PbSi5C6 (space group P31m); PBEsol; direction-averaged n(0): 2.915; birefringence Δn (n_e − n_o): 0.066
MgY4Se7 (space group Cm), +1% uniaxial strain along [010]; r²SCAN; direction-averaged n(0): 2.676
silica (space group P6322), sheared by +1.12% between the [11-20] and [1-100] axes; PBEsol; direction-averaged n(0): 1.476 [expt.: unstrained SiO2 (quartz, P3121): refractive index 1.5442 (at 589 nm, 293 K)]
MgLu2HfO6 (space group R-3); PBEsol; direction-averaged n(0): 2.042; birefringence Δn (n_e − n_o): -0.251
Li4HgP2 (space group R-3m); PBEsol; direction-averaged n(0): 2.667
Mg4SnSiO8 (space group P3m1); PBEsol; direction-averaged n(0): 1.812; birefringence Δn (n_e − n_o): 0.066
CaAl2Se4 (space group I422); PBEsol; direction-averaged n(0): 2.532; birefringence Δn (n_e − n_o): 0.209
CsHf2N3 (space group P-3m1); PBEsol; direction-averaged n(0): 2.837
AcLuO3 (space group Cm); PBEsol; direction-averaged n(0): 2.158
ordered AlP0.8Sb0.2 (space group I-4); PBEsol; direction-averaged n(0): 3.051
Sr2AgO2Cl (space group R-3m); PBEsol; direction-averaged n(0): 1.949; birefringence Δn (n_e − n_o): -0.057
Hf2SnGeO8 (space group Cmmm); PBEsol; direction-averaged n(0): 2.147
ordered Sc0.8In0.2N (space group I4/m); PBEsol; direction-averaged n(0): 3.168
CdIn2SiO6 (space group R-3); PBEsol; direction-averaged n(0): 2.192
CsRbCa2Sb2 (space group P4mm); PBEsol; direction-averaged n(0): 2.517
BeZn3S4 (space group I-42m); PBEsol; direction-averaged n(0): 2.435; birefringence Δn (n_e − n_o): -0.009
Be4Zn4S5Se3 (space group R3m); PBEsol; direction-averaged n(0): 2.462; birefringence Δn (n_e − n_o): 0.033
InAlO3 (space group R3c); PBEsol; direction-averaged n(0): 2.064
ordered Rb2S0.5Se0.5 (space group R-3m); PBEsol; direction-averaged n(0): 1.828; birefringence Δn (n_e − n_o): -0.001
Sr2CaTe3 (space group P-3m1); PBEsol; direction-averaged n(0): 2.541; birefringence Δn (n_e − n_o): 0.004
Ga3SnCN3 (space group Pm); PBEsol (remark: doubtful: two programs disagree under PBEsol); direction-averaged n(0): 2.683
GaAlS3 (space group R3c); PBEsol; direction-averaged n(0): 2.982
MgAl2Te4 (space group I-4); PBEsol; direction-averaged n(0): 2.725; birefringence Δn (n_e − n_o): 0.043
GaPS2Se2 (space group P1); PBEsol; direction-averaged n(0): 2.632
Cs4BeSb2 (space group R-3m); PBEsol; direction-averaged n(0): 2.283
NaBiS2 (space group R3m); PBEsol; direction-averaged n(0): 2.921
AuCuAl2O4 (space group P-6m2); PBEsol; direction-averaged n(0): 2.701
chalcopyrite zinc silicon nitride, biaxially strained by +2.4% in the (001) plane; PBEsol; direction-averaged n(0): 2.300; birefringence Δn (n_e − n_o): -0.044 [expt.: ZnSiN2 (Pna21): refractive index 2.205 (film, at 676.4 nm, along c, TE max guided mode, assumed to be n_z)]
Cs2Pb2I3Cl2Br (space group Amm2); r²SCAN (remark: doubtful: two programs disagree under PBEsol); direction-averaged n(0): 2.096
indium phosphate (space group I41/amd); PBEsol; direction-averaged n(0): 1.879; birefringence Δn (n_e − n_o): 0.077 [expt.: InPO4 (orthorhombic, Cmcm): refractive index 1.618 (middle principal value)]
AgAlSiSe4 (space group I-4); PBEsol; direction-averaged n(0): 2.754
RbNa2BN2 (space group I4/mmm); PBEsol; direction-averaged n(0): 1.837; birefringence Δn (n_e − n_o): 0.134